Computed values

dissociation step Al(CH<sub>3</sub>)(a) → Al(a) + CH<sub>3</sub>(a) on cobalt (0001); r2SCAN+rVV10//rev-vdW-DF2 (remark: this method puts whole depositions too far uphill); reaction energy (each species adsorbed separately) 0.73 eV
vapor-phase elimination of atomic F from VOF to give VO; r2SCAN-D4//ωB97X-D3(BJ) (remark: not checked against measurements); bond dissociation energy at 0 K 5.55 eV
CdF<sub>2</sub> (111) surface, reaction Cd* + 2 F* + Al(CH3)3(g) → Cd vacancy + CdF(CH3)(g) + AlF(CH3)2(g) at a top Cd atom (originally bonded to 7 F), 1.50 nm² supercell; HSE06-D3(BJ)//r2SCAN+rVV10 (remark: r2SCAN+rVV10 missed its lab check on which materials etch); overall reaction energy per atom removed 2.53 eV
alpha-quartz SiO2 (P3221), Au on Si's site, charge -1, atom: Au with 4 O at 1.94 to 1.96 Å, part of the defect; r2SCAN ΔSCF (remark: such values missed their lab check, which had only other elements; the frozen core may make Au's shifts too large); core-level Au 4f binding-energy shift (relative to Au on Si's site at charge -3) 5.44 eV; initial-state part of the Au 4f shift (relative to Au on Si's site at charge -3) 5.70 eV; final-state (screening) part of the Au 4f shift (relative to Au on Si's site at charge -3) -0.26 eV
monoclinic HfO2 (P21/c), Bi on Hf's site, net spin 1 μB at charge 0 and 0 μB at charge -1; r2SCAN + one-dimensional multiphonon theory with HSE06 coupling (remark: one charge is never the lowest (negative U); the host also self-traps holes; other routes probably dominate; such values missed their lab check badly, and real capture can be far faster); direct multiphonon capture cross-section at 300 K (hole capture at charge -1) 1e-17 cm²
Mg-doped polar orthorhombic Hf<sub>0.5</sub>Zr<sub>0.5</sub>O<sub>2</sub> (Pca2₁) with Mg on 3.12% of cation sites and charge-compensating vacancies on 1.56% of O sites, (001) epitaxial film, biaxial strain of +2%, alloy modelled by one Zr<sub>16</sub>Hf<sub>15</sub>MgO<sub>63</sub> SQS, spatially uniform switching where the spacer layers turn polar and the polar layers turn into spacers; r2SCAN+rVV10 (remark: this method missed its lab check; the path passes a structure below both polar states; real films switch at far lower fields); intrinsic coercive field from the path's steepest slope (forward) 33.6 MV/cm; intrinsic coercive field from the path's steepest slope (backward) 22.2 MV/cm
bare NiAl(110) surface, intact adsorbed SiF4, areal coverage of 1.08 per square nanometer; r2SCAN on r2SCAN+rVV10 geometries (remark: partly dissociated, with a bond stretched by over 18%); work function with the adsorbate 5.59 eV
gaseous SO3⁻, doublet, anion of: sulfur trioxide; ωB97X-D3(BJ); harmonic wavenumber (mode 1 of 6 in ascending order) 483 cm-1; harmonic wavenumber (mode 2 of 6 in ascending order) 484 cm-1; harmonic wavenumber (mode 3 of 6 in ascending order) 594 cm-1; harmonic wavenumber (mode 4 of 6 in ascending order) 1014 cm-1; harmonic wavenumber (mode 5 of 6 in ascending order) 1188 cm-1; harmonic wavenumber (mode 6 of 6 in ascending order) 1188 cm-1
the aqueous cleavage of the Ta-O bond of TaO(OH)2-OTaO(OH)2 (a cluster model of Ta2O5) by H3PO4, 3 further explicit waters, etchant at 1 mol/L, a path on which the metal first binds the new group; LC-ωPBE-D3(BJ)/SMD//B3LYP-D4 (remark: this method missed its lab check; the change with temperature is unreliable; the metal has fewer neighbors than in many solids, so may react far more easily than its film; the metal may hold too few waters; ωB97M-V's barriers on metals are below measured ones; forms with a further bridge, which can be much lower, were left out); log10 of the Eyring rate per bond in s⁻¹ (80 °C, 1 mol/L of etchant) 3.9; log10 of the Eyring rate per bond in s⁻¹ (160 °C, 1 mol/L of etchant) 5.4
dissociation of adsorbed AlClI<sub>2</sub> into AlClI* and I* on Al-terminated Al<sub>3</sub>Ta(110); optB88-vdW//rev-vdW-DF2 (remark: this method puts whole depositions too far uphill); reaction energy (each species adsorbed separately) 0.32 eV
I4/mmm Pt2Si(112) under a thin melt-quenched TiN layer, layer of 44 atoms per nm², mean of 2 samples, 137 Å² surface cell; LAK + Boltzmann transport (remark: the same calculation in r2SCAN missed its lab check on pure metals; a learned potential made the layer; so thin a layer can crystallize, which makes the result depend on the cell); diffuseness 1 - p of electron scattering (share of drift momentum lost, 0 if specular) 0.954; added resistivity times thickness per surface of a thick film (averaged over current directions) 28.57 μΩ cm nm; added resistivity times thickness per surface of a thick film (current along [11-1]) 25.99 μΩ cm nm; added resistivity times thickness per surface of a thick film (current along [1-10]) 31.10 μΩ cm nm
AlN, point defect C<sub>N</sub>, spin magnetic moments of 1 and 0 μB in charge states +4 and +3, respectively; HISS (remark: it has rearranged away from the named sites; one charge is never the lowest (negative U); an unsure charge correction; this method missed its lab check); transition level above valence band (+4/+3) 0.94 eV; transition level below conduction band (+4/+3) 5.68 eV
amorphous In-Ga mixed oxide with a molar In-to-Ga ratio of 1:2, O atom (bonded to 1 In and 2 Ga; 2.62 Å from the defect) at an O vacancy (charge 0; the missing O was bonded to 1 In and 2 Ga; nearest metals Ga at 1.6 Å, Ga at 1.7 Å, In at 2.2 Å, In at 3.3 Å and Ga at 3.5 Å); r2SCAN (remark: such values missed their lab check; a learned potential made the glass); quadrupole coupling C_Q of ¹⁷O 6.11 MHz; field-gradient asymmetry η 0.29
the gas-phase dissociation MeCN⁺ → CN⁺ + CH3, parent molecule: acetonitrile; ωB97M-V//ωB97X-D3(BJ) (remark: not checked against measurements); dissociation energy at 0 K 7.51 eV
one carbon atom incorporated on the cobalt sublattice of CoSi at 0.9 Å below the Co/Si-terminated (100) face, C displaced from the lattice site after relaxation; BEEF-vdW on rescaled rev-vdW-DF2 geometries (remark: the same calculation in rev-vdW-DF2 missed its lab check on pure metals; reference state: run without spin, though it may be magnetic); segregation energy (from the like site 4.3 Å deep, negative if this site is favored) -1.60 eV
second transition state in the aqueous cleavage of the Sn-O bond of Sn(OH)3-OSn(OH)2CH3 (a cluster model of a tin-oxo resist) by HF, 3 further explicit waters, etchant at 1 mol/L, a path on which the metal first binds the new group; at this point: H transfer; B3LYP-D4/C-PCM; Sn-O distance (bond to the leaving group) 2.097 Å; magnitude of the imaginary frequency 316 cm-1